Calculated properties

At the DFT (r2SCAN) level, V4W4Mo3 (space group C2/m, no. 12) shows a mean Bader effective charge Q_B of V of 0.69 e, a mean Bader effective charge Q_B of W of -0.48 e and a mean Bader effective charge Q_B of Mo of -0.28 e.

According to DFT (r2SCAN), CaTiGeO5 (space group C2/c, no. 15) has a stiffness matrix element C46 of 39.5 GPa.

According to r²SCAN+rVV10 shifted to the HSE06 gap, Cs4AtBr3 (space group Cmmm, no. 65) has a direct absorption edge (α = 1 μm⁻¹) of 4.77 eV, a calculated absorption onset energy minus bandgap of 0.18 eV, a direct absorption edge (α = 10 μm⁻¹) of 5.44 eV, a coefficient of direct absorption for 589 nm light of 0.00 per μm and a maximum theoretical PV efficiency for a 0.5-micrometer-thick absorber (direct absorption only) of 0.0 %.

At the r²SCAN+rVV10 level, C12H12ErNaO12 (space group C2221, no. 20) shows a ΔE_f of -0.99 eV atom⁻¹.

According to r²SCAN with spin–orbit coupling, C9H11N3O2 (space group Cc, no. 9) has a SOC-corrected r2SCAN band gap of 2.94 eV.

According to r²SCAN+U, K2NiCl2F2 (space group C2/m, no. 12) has a cell volume per atom of 20.2 Å³/atom.

According to r²SCAN+rVV10, Cs3KNp2Se6 (space group C2/m, no. 12) has a hole effective mass along the b axis of 0.86 m_e, a valence-band hole effective mass at an angle of 5° to c of 3.6 m_e and a m_h* (5° from a*) of 7.5 m_e.

According to hybrid DFT (HSE06), Pd2AsO4 (space group P-1, no. 2) has a max. abs. magnetic moment per Pd atom (within atomic spheres) of 0.56 μ_B.